LAK run on MoWIr4In2 (space group P4/mmm) (remark: doubtful: it includes the strain energy of another functional's geometry) finished: formation energy per atom = -0.25 eV per atom
PBEsol run on Pt5Cu intermetallic (space group No. 123) finished: formation energy per atom = -0.04 eV per atom
HSE06 run on yttrium iron germanide YFe2Ge2 (space group No. 139) finished: formation energy per atom = -0.52 eV per atom
rMS-RPBEl run on Fe2Ru9Pd intermetallic (space group No. 123) (remark: doubtful: it includes the strain energy of another functional's geometry) finished: formation energy per atom = 0.18 eV per atom